First-principles data

indium phosphide (InP), Ir_In center, in its lowest form at each charge by DFT-r2SCAN (remark: the spin is unsure) → transition level above valence band (0/-1) 0.85 eV, pressure coefficient of the transition level's height above the valence band (0/-1) 6 meV/GPa, pressure coefficient of the transition level's depth below the conduction band (0/-1) 79 meV/GPa
hafnium zirconium oxide (HfZrO₄) (Cmmm, no. 65), Rh_Zr center by DD-RSH-CAM (remark: less sure for a partly filled d or f shell; an unsure finite-size correction) → transition level above valence band (-3/-5) 6.20 eV, transition level below conduction band (-3/-5) 0.33 eV
2H-WS₂, C_S center, net spin 0 μB at charge 0 and 1 μB at charge -1 by DFT-r2SCAN (remark: this method missed its lab check) → transition level above valence band (0/-1) 0.35 eV, transition level below conduction band (0/-1) 0.74 eV
4H-SiC, Cᵢ–Oᵢ, net spin 0 μB at charge +2 and 1 μB at charge +1 by HISS (remark: this method missed its lab check) → transition level above valence band (+2/+1) 1.31 eV, transition level below conduction band (+2/+1) 2.37 eV